{"formula": "Al6P5As", "sg": "P3m1", "case": "at 0.5 GPa", "xc": "PBEsol", "remark": "without LO-TO splitting", "ω_max(Γ) [cm-1]": 475}